First-principles data

Crystal; Symmetry; Case; Theory; Remark; Result
Nb2PdS6; C2/m, monoclinic; two-dimensional crystal, 2 layers; LDA; -; work function Φ 5.96 eV
CuAgCl2(11-20); P3m1, trigonal; 7.9 Å film; PBE; -; "⟨dNN⟩ 2.334 angstrom; film thickness t from the outermost nuclear positions 6.188 angstrom; closest atom–atom distance 2.223 angstrom"
Ca3BAsO3; P6_3/mmc, hexagonal; neutral missing calcium atom (6-fold site), 48-atom cell, from the pure elements; r²SCAN+D3(BJ); doubtful: it includes the strain energy of another functional's geometry; defect formation energy 6.28 eV
rock-salt LiCl; Fm-3m; neutral H interstitial, 32-atom cell, Li-rich; MS2; doubtful: it includes the strain energy of another functional's geometry; defect formation energy 2.97 eV
SnGeO4; Cmmm, orthorhombic; -; r2SCAN; -; "VRH shear modulus G 118.0 GPa; Hill-averaged Young's modulus 302.1 GPa"
SiGe; I2_12_12_1, orthorhombic; bismuth substituting for silicon (site 2 of 2), 1 in 16; PBEsol; -; substitution energy 1.37 eV
Si4H; -; sheet, with Cl for the outermost H; PBEsol; -; ionisation energy 5.62 eV
SnPb3Te3S; P4/mmm, tetragonal; -; MACE-MPA-0 (machine-learned potential); -; bulk modulus B0 39 GPa